Simulation summary

Formula & Space group & Case & observed & Theory & Remark & Result \\
\hline
ordered CdS$_{0.75}$Te$_{0.25}$ & #6 & - & - & DFT (r2SCAN) & doubtful & low-frequency dielectric constant 9.7 \\
SrPtZnAs2 & I-4m2 & - & - & DFT (LDA) & doubtful: it includes the strain energy of another functional's geometry & ΔE$_f$ -0.62 eV atom⁻¹ \\
AuPbBi & P3m1 & - & - & OFR2 & - & calculated band gap E$_g$ 0.00 eV \\
Cu$_2$Ge & #225 & - & - & DFT (LDA) & - & ΔE$_f$ 0.14 eV atom⁻¹ \\
Hf$_5$Mn$_4$Cu & #123 & +2.4% [110] uniaxial strain & - & SOGGA & - & calculated band gap E$_g$ 0.00 eV \\
Ca$_2$TiO$_4$ & #91 & - & - & DFT (PBEsol) & - & effective mass of electrons 1.31 m₀ \\
pyrite PtN$_2$ & - & - & - & DFT (LDA) & - & volume per atom 9.0 Å³ per atom \\
AgGaTe2 & I-42d & +0.5% uniaxial strain along [110] & unstrained AgGaTe2 (chalcopyrite, I-42d): band gap = 1.32 eV (direct) & AM05 & - & calculated E$_g$ (direct) 0.393 eV \\
Zr$_2$PtNi & #38 & - & - & DFT (LDA) & - & mean density of states in a window of roughly ±0.2 eV centred on E$_F$ 0.612 states/eV per atom; mean Fermi velocity ⟨v$_F$⟩ 3.494 10⁵ m/s \\
Ti$_4$Mo$_3$ & #8 & (010)-plane biaxial strain: +2%, cell clamped out of plane & - & DFT (r2SCAN) & - & mean density of states in a window of roughly ±0.2 eV centred on E$_F$ 1.107 states/eV per atom; elastic strain energy 13.73 meV per atom; average in-plane normal stress (+ tensile, − compressive) 6.486 GPa \\
ordered Sn$_{0.5}$Ge$_{0.2}$Si$_{0.3}$ & #160 & - & - & DFT (r2SCAN) & - & lattice constant a 4.282 Å; lattice parameter c 52.61 Å; mass density 4.908 g cm⁻³; nearest-neighbor distance averaged over all atoms 2.541 Å \\
Cu$_7$In & #225 & - & - & DFT (LDA) & - & volume per atom 12.1 Å³ per atom \\
Sc$_3$Pt$_4$Zn$_2$ & #12 & - & - & PET-OMat-S (machine-learned potential) & without LO-TO splitting & top zone-centre optical mode 259 1/cm \\
Cu$_7$Ag & #225 & - & - & DFT (PBEsol) & - & ΔE$_f$ 0.06 eV atom⁻¹ \\
CaAu$_4$Bi$_2$ & #166 & - & - & PET-MAD-S 1.6 (machine-learned potential) & - & volume per atom 24.5 Å³ per atom \\
Pb3SiO5 & I4/mcm & - & - & DFT (r2SCAN) & - & ΔE$_f$ -1.81 eV atom⁻¹ \\
La$_2$STeH$_2$ & #164 & +3% [1$\bar{1}$00] uniaxial strain & - & PBEsol+D3(BJ) & doubtful & m$_h$* (harmonic average over directions) 0.629 m₀ \\
ordered Mg$_{0.25}$Cd$_{0.25}$Hg$_{0.5}$Se & #2 & - & - & DFT (r2SCAN) & - & calculated E$_g$ (direct) 1.658 eV \\
Ba$_2$HgSbBi & #36 & (001)-plane biaxial strain: +1.5%, cell clamped out of plane & - & hybrid DFT (HSE06) & - & calculated E$_g$ (direct) 0.232 eV \\
Ta$_4$W$_5$ & #12 & in the V$_4$W$_5$ lattice & - & SOGGA11 & - & mean density of states in a window of roughly ±0.2 eV centred on E$_F$ 0.425 states/eV per atom \\
Y2S2Se & Immm & on the lattice of Bi2S2Se & - & DFT (PBEsol) & - & effective mass of electrons 0.46 m₀ \\
C$_7$H$_8$N$_4$Te & #4 & (010) plane strained biaxially by -3% & - & MACE-MPA-0+D3(BJ) (machine-learned potential) & - & elastic strain energy 1.640 meV per atom; average in-plane normal stress (+ tensile, − compressive) -0.432 GPa \\
SrSiS$_3$ & #221 & - & - & MACE-MPA-0 (machine-learned potential) & - & bulk elastic modulus 69 GPa \\
CS$_2$ & #64 & under 0.5 GPa & - & MS1 & - & m$_h$* (harmonic average over directions) 1.413 m₀ \\
Rh5Cu2 & Immm & -2.4% uniaxial strain along [001] & - & hybrid DFT (HSE06) & - & calculated band gap E$_g$ 0.00 eV \\
MnCo$_4$Ni & #10 & - & - & DFT (r2SCAN) & - & mean density of states in a window of roughly ±0.2 eV centred on E$_F$ 0.644 states/eV per atom; spin polarization P close to the Fermi level -54.68 %; highest spin magnetic moment among all atomic sites 3.567 Bohr magnetons \\
SrMg$_2$Sb$_2$O$_8$ & #148 & (0001) plane strained biaxially by +0.75% & - & DFT (PBEsol) & - & effective mass of electrons 0.33 m₀ \\
Zr$_2$TiPt$_4$Si$_4$ & #71 & +1.2% [010] uniaxial strain & - & PBEsol+DMFT & - & calculated band gap E$_g$ 0.00 eV \\
Mg2AgF5 & Cmcm & +2% biaxial strain in the (001) plane & - & r2SCAN-L & - & calculated E$_g$ (direct) 2.554 eV \\
CO2 & P42/mnm & started as P42/mnm & - & DFT (LDA) & doubtful: it includes the strain energy of another functional's geometry & structural energy difference relative to the Pa$\bar{3}$ form 6.39 meV per atom \\
Ti$_2$NbCo$_6$Ni$_3$ & #160 & - & - & MS-PBEl & - & calculated band gap E$_g$ 0.00 eV \\
Sc$_6$AlSn & #123 & +4.5% shear, axes [001] and [100] & - & MACE-MPA-0 (machine-learned potential) & - & elastic strain energy 7.282 meV per atom; stress in shear 2.288 GPa \\